Simulation summary

According to DFT (PBEsol), KRb3Ag2Sb2 (Pm) has an electron effective mass m* of 0.37 m_0. According to LMBJ, Ca1 O4 Sc2 (P2<sub>1</sub>/m, No. 11) has an electron effective mass m* of 1.48 m_0. According to DFT (PBEsol), Al3 In1 P3 Sb1 (Pmm2, No. 25) (remark: doubtful) has an electron effective mass m* of 0.30 m_0. According to DFT (r2SCAN), Au1 Cl1 I2 Rb4 (P2/m, No. 10) (remark: doubtful) has an electron effective mass m* of 0.92 m_0. At the DFT-LDA level, Ga2AlSbAs2 (Cm) shows an electron effective mass m* of 0.05 m_0. According to DFT-LDA, F3 K1 Li2 (Immm, No. 71) has an electron effective mass m* of 0.65 m_0. At the DFT (r2SCAN) level, Cd1 Pb2 Se4 Sn1 (R3m, No. 160) (remark: doubtful) shows an electron effective mass m* of 0.16 m_0. At the DFT (PBEsol) level, Ag1 Ba2 I6 Tl1 (R3, No. 146) (remark: doubtful) shows an electron effective mass m* of 0.76 m_0. At the DFT (r2SCAN) level, SrCaSn2N4 (P4mm) shows an electron effective mass m* of 0.23 m_0. At the SG4 level, Cd3In3P3SeS2 (Cm) shows an electron effective mass m* of 0.07 m_0. According to HLE16, K1 O2 Rh1 (P6<sub>3</sub>/mmc, No. 194) (remark: doubtful) has an electron effective mass m* of 2.92 m_0. According to DFT (PBEsol), Ge5S2Te3 (Cm) has an electron effective mass m* of 0.17 m_0. At the DFT (PBEsol) level, MgPbZnSe3 (P3m1) shows an electron effective mass m* of 0.57 m_0. At the DFT (r2SCAN) level, Ca2 Sn1 Te3 (Immm, No. 71) shows an electron effective mass m* of 0.13 m_0. At the DFT (r2SCAN) level, Cd5 S1 Se3 Te1 (R3m, No. 160) shows an electron effective mass m* of 0.09 m_0. At the DFT (PBEsol) level, Au2 Rb2 S1 Se3 (Amm2, No. 38) shows an electron effective mass m* of 0.64 m_0. At the optB86b-vdW level, Ba1 O4 Ra3 (Cmmm, No. 65) (remark: doubtful) shows an electron effective mass m* of 0.50 m_0. According to DFT (r2SCAN), Cs1 H2 K1 Pt1 (R3m, No. 160) has an electron effective mass m* of 0.71 m_0. According to r2SCAN+D3(BJ)-ATM, Cd2 Cu4 Ge1 S8 Si1 (Pm, No. 6) has an electron effective mass m* of 0.20 m_0. At the optB88-vdW level, Ba2 F6 Pb1 (Immm, No. 71) shows an electron effective mass m* of 0.96 m_0. According to DFT (PBEsol), Li1 Nb1 O6 Sc2 (R3, No. 146) (remark: doubtful) has an electron effective mass m* of 2.40 m_0. According to vdW-DF2, Mg1 Pb1 S1 Se1 (C2/m, No. 12) (remark: doubtful) has an electron effective mass m* of 0.35 m_0. According to DFT (r2SCAN), Cd2 Hg1 S4 Zn1 (P-42m, No. 111) has an electron effective mass m* of 0.13 m_0. According to N12, Ca1 O6 Pb1 Ti2 (Pmm2, No. 25) (remark: doubtful) has an electron effective mass m* of 0.99 m_0.